First-principles data

r2SCAN meta-GGA gives a Zn atom (bonded to 4 O; 3.96 Å from the defect) at an O vacancy holding two H (charge +2; as one H on metal and a hydroxyl; the missing O was bonded to 1 In, 1 Ga and 2 Zn; nearest metals Ga at 1.8 Å, In at 2.1 Å, Zn at 2.4 Å, Zn at 2.5 Å and In at 3.5 Å) in non-crystalline InGaZnO4 formed by cooling at 270 kelvin per picosecond (remark: such values missed their lab check; a learned potential made the glass) a ⁶⁷Zn NMR quadrupolar coupling parameter C_Q of 23.8 MHz and an electric field gradient asymmetry parameter of 0.36.